DFT (LDA) run on wurtzite AlN alloyed with Cr at 8.33% of the cation sites, stress-free, one quasi-random Al44Cr4N48 cell, uniform polarization reversal through the layered hexagonal structure (remark: not checked against measurements; an electronic state is unsure) finished: switching barrier = 135.8 meV per formula unit, energy of the reversed state relative to the start, with the dopants left in place = -0.5 meV per formula unit